1. NaMnCrF$_6$ (space group R-3): PBE magnetic moment 0.00 Bohr magnetons per atom [experimental value: NaMnCrF6 (phase not stated): saturation moment per atom = 0.67 μB (4.2 K)]
2. Ba$_3$Hg$_2$Cd$_6$Zn$_4$ (space group I4/mmm): PBEsol magnetic moment 0.00 Bohr magnetons per atom
3. CuMnF$_6$ (space group Imma): r2SCAN magnetic moment 0.00 Bohr magnetons per atom
4. ordered Zr$_{0.5}$Ti$_{0.5}$B (space group Pmn2$_1$): r2SCAN magnetic moment 0.00 Bohr magnetons per atom
5. LuThPt$_2$ (space group Pmmn): r2SCAN magnetic moment 0.00 Bohr magnetons per atom
6. cubic AgNiCrF6 (space group F-43m): PBE magnetic moment 0.56 Bohr magnetons per atom
7. β-Li2TiO3 (space group C2/c): r2SCAN magnetic moment 0.00 Bohr magnetons per atom
8. Mn$_4$As$_2$Te (space group R-3m): HSE06 magnetic moment 0.00 Bohr magnetons per atom
9. Li3Mn2In3O8 (space group P-4m2): r²SCAN+U magnetic moment 0.00 Bohr magnetons per atom
10. NaBaInAs$_2$ (space group I-4m2): r²SCAN+rVV10 magnetic moment 0.00 Bohr magnetons per atom
11. LiCaIr$_4$B$_4$ (space group F222): r2SCAN magnetic moment 0.00 Bohr magnetons per atom
12. RuCd$_2$H$_6$ (space group Fm-3m): r²SCANh magnetic moment 0.00 Bohr magnetons per atom